Formula & Symmetry & Method & Lowest q = 0 optical phonon frequency ν$_{opt}$ (minus sign if imaginary) [1/cm] \\
\hline
Ga$_5$Al$_3$P$_4$As$_4$ & Cm, no. 8 & GFN1-xTB (tight binding) & 54.37 \\